The reaction O-H* + TiCl4 → O-TiCl3* + HCl at a full inhibitor layer of aniline (bound by aniline + OH* → C6H6N* + H2O; 2.7 per nm²) on a-TiO2 with an OH site density of 4.1 sites/nm² (A = 1.46 nm², P = 10 Pa) was studied in transition-state theory on r2SCAN+rVV10 (remark: not checked against measurements; one patch of a glass that a learned potential made; with estimated vibrations), where its log10 of the net rate per site in s⁻¹, ignoring competing reactions (150 °C) equals 1.7, its log10 of the net rate per site in s⁻¹, ignoring competing reactions (250 °C) equals 3.9 and its log10 of the net rate per site in s⁻¹, ignoring competing reactions (350 °C) equals 4.2.